Simulation summary

With r²SCAN+rVV10, we obtain for CF(ads) on clean Ru(0001) (coverage 0.99 × 10¹⁴ cm⁻², molecular state) a shortest bond from adsorbate C to surface Ru of 2.01 Å and a largest change in C-F bond length on adsorption of 0.059 Å.